DFT results

Compound & System & Functional & Remark & E$_{rel}$ vs. AbbA BcA stacking [meV per unit cell] & Interlayer spacing d (between the facing atomic planes) [angstrom] & Electrostatic potential of the top vacuum region relative to the bottom one [mV] \\
\hline
a bilayer of SnSSe (Se-Sn-S from the bottom) on GaSe with its upper layer shifted 1/6 of the cell's long diagonal from AbbA AbC stacking & sites lettered from the bottom, anions in capitals, strained to a common lattice, AbbA BcA is at 1/3 & r2SCAN+rVV10 & not checked against measurements & 42.93 & 3.623 & -343.9 \\